trigonal Dy₄B₇N₇Cl₁₂ (space group P3, #143)
functional: r2SCAN+rVV10
mass per unit volume: 3.49 g/cm3
ΔE vs. competing phases: 32 meV per atom

SrZn2As2 (space group P-3m1)
functional: r²SCAN
mass per unit volume: 5.47 g/cm3
ΔE vs. competing phases: -91 meV per atom
cohesive energy E_c: 2.91 eV atom⁻¹

rhombohedral AgAsSe₂ (space group R3̄m, #166)
functional: r2SCAN+rVV10
mass per unit volume: 6.70 g/cm3
ΔE vs. competing phases: 42 meV per atom
cohesive energy E_c: 3.01 eV atom⁻¹

AgAl2 (space group Cmcm)
functional: r²SCAN
mass per unit volume: 5.38 g/cm3
cohesive energy E_c: 3.26 eV atom⁻¹
DOS at E_F: 0.425 per eV per atom

tetragonal Y₂Os₂Al (space group P4/mbm, #127), no spin
functional: r²SCAN
mass per unit volume: 9.50 g/cm3
cohesive energy E_c: 5.91 eV atom⁻¹
DOS at E_F: 0.852 per eV per atom

hexagonal LuAl₃C₃ (space group P6₃/mmc, #194)
functional: r2SCAN+rVV10
mass per unit volume: 5.75 g/cm3
ΔE vs. competing phases: -87 meV per atom
cohesive energy E_c: 6.05 eV atom⁻¹

Na2Al2Si3O10·2H2O (space group Fdd2)
functional: r²SCAN
mass per unit volume: 2.26 g/cm3
ΔE vs. competing phases: -10 meV per atom
cohesive energy E_c: 5.40 eV atom⁻¹
observed: density = 2.15 g/cm³ (natrolite)

MgP2O6 (space group P43212)
functional: r2SCAN+rVV10
mass per unit volume: 2.60 g/cm3
ΔE vs. competing phases: 106 meV per atom
cohesive energy E_c: 5.42 eV atom⁻¹
observed: MgP2O6 (amorphous): density = 2.43 g/cm³ (melt-quenched glass)

PdBeAs (space group P4/nmm)
functional: r²SCAN
mass per unit volume: 7.46 g/cm3
cohesive energy E_c: 3.76 eV atom⁻¹
DOS at E_F: 0.321 per eV per atom

TlBi (space group Pmma)
functional: r2SCAN+rVV10
mass per unit volume: 10.85 g/cm3
ΔE vs. competing phases: 25 meV per atom
cohesive energy E_c: 2.43 eV atom⁻¹
DOS at E_F: 0.36 per eV per atom

Heusler LiPd₂Ge
functional: r²SCAN
mass per unit volume: 8.88 g/cm3
ΔE vs. competing phases: -23 meV per atom
cohesive energy E_c: 4.00 eV atom⁻¹
DOS at E_F: 0.41 per eV per atom

tetragonal In₄Sn (space group I4/m, #87)
functional: PBEsol
mass per unit volume: 7.44 g/cm3
DOS at E_F: 0.46 per eV per atom